With DFT (PBE), we obtain for CaB2O3F2 [P31m] a ρ_calc of 3.14 g/cc and an E_coh of 6.14 eV atom⁻¹.

With r2SCAN meta-GGA, we obtain for ScHf2Ta2N4 [R-3m] a theoretical VBM–CBM gap of 0.0 eV.